SnSiO4 (space group C2, No. 5), +3% biaxial strain parallel to (100), zero out-of-plane strain by vdW-DF-cx => hole effective mass (harmonic mean over directions) 1.675 m₀
SnGe2O6 (space group C222, No. 21) by DFT (r2SCAN) (remark: doubtful) => hole effective mass (harmonic mean over directions) 3.665 m₀
NaAgCl2 (space group P-3m1), -2.25% biaxial strain in the (0001) plane, other dimensions held by GLLB-SC => hole effective mass (harmonic mean over directions) 1.290 m₀
orthorhombic ZnSiN2 by DFT-PBEsol => hole effective mass (harmonic mean over directions) 1.156 m₀
BaSrZr2O6 (space group Amm2, No. 38), +1% (001) biaxial strain by DFT-PBEsol (remark: doubtful) => hole effective mass (harmonic mean over directions) 1.273 m₀
YZnGaO4 (space group R3m, No. 160), -1.6% (10-10) biaxial strain by DFT-PBEsol (remark: doubtful) => hole effective mass (harmonic mean over directions) 1.578 m₀
NaMnO2 (space group P-1, No. 2), pressurized to 4.5 GPa by r2SCAN+rVV10 (remark: doubtful) => hole effective mass (harmonic mean over directions) 3.609 m₀
Al4Te2SeS (space group P3m1, No. 156), at the lattice parameters of Ga4Te2SeS by PBE+D3(BJ) => hole effective mass (harmonic mean over directions) 0.330 m₀
Hf2TiS6 (space group P-3m1, No. 164), +1.6% (0001) biaxial strain by optB88-vdW => hole effective mass (harmonic mean over directions) 0.621 m₀
LuNbO4 (space group P-4m2, No. 115) by SCAN => hole effective mass (harmonic mean over directions) 1.503 m₀
YSc2InN4 (space group Cm), +0.5% uniaxial strain along [100] by DFT-PBEsol => hole effective mass (harmonic mean over directions) 0.413 m₀, total energy per atom referenced to zero strain 0.277 meV atom⁻¹, uniaxial stress σ (positive in tension) 1.589 GPa
Ba2ZrTiO6 (space group Pmm2, No. 25), -0.5% (010) biaxial strain by DFT-PBE (remark: doubtful) => hole effective mass (harmonic mean over directions) 1.341 m₀
Sn3SSe5, sheet, +2% biaxial strain in its plane by DFT-PBEsol => hole effective mass (harmonic mean over directions) 0.394 m₀, total energy per atom referenced to zero strain 8.131 meV atom⁻¹, avg. in-plane σ_2D (tension > 0) 1.496 N/m
GaAlO3 (space group R3c, No. 161) by AM05 => hole effective mass (harmonic mean over directions) 1.536 m₀
Al3P2As (space group P3m1, No. 156) by DFT-PBEsol => hole effective mass (harmonic mean over directions) 0.307 m₀, Hill shear modulus 43.56 GPa, Young's modulus (Voigt–Reuss–Hill average) 111.0 GPa, C11 148.4 GPa, C12 53.02 GPa
MgB2H8 (space group P42nm, No. 102), +0.5% (100) biaxial strain by DFT (LDA) => hole effective mass (harmonic mean over directions) 1.824 m₀